formula & functional & remark & G$_{ads}$ (harmonic), 10 Pa, 200 °C [eV] & G$_{ads}$ (harmonic), 10 Pa, 300 °C [eV] & G$_{ads}$ (harmonic), 10 Pa, 400 °C [eV] \\
\hline
adsorbed SiI$_3$CH$_3$ on the Mo–Si-terminated t-MoSi$_2$(110) surface (t = tetragonal) & r²SCAN+rVV10//rev-vdW-DF2 & the same calculation in rev-vdW-DF2 missed its lab check on binding energies & -1.42 & -1.14 & -0.86 \\